1. lithium hexafluoroantimonate(V) (R-3): r2SCAN strongest infrared line 638 cm-1, strongest infrared line's intensity 508 km/mol, total infrared intensity 1842 km/mol, highest polar longitudinal frequency 700 cm-1
2. Ba5Si8O21 (C2/c), n-type conduction: HSE06 Seebeck coefficient at 600 K (doping 1e+18 per cm³) -482 μV/K, Seebeck coefficient at 600 K (doping 1e+19 per cm³) -286 μV/K, Seebeck coefficient at 600 K (doping 1e+20 per cm³) -110 μV/K
3. Cu2Al2SeS3 (C2): r2SCAN highest polar longitudinal frequency 484 cm-1
4. TlScTe2 (R-3m), at T = 300 K: r2SCAN+rVV10 lattice thermal conductivity (a) 1.5 W/(m K), lattice thermal conductivity (b) 1.5 W/(m K), lattice thermal conductivity (c) 1.3 W/(m K)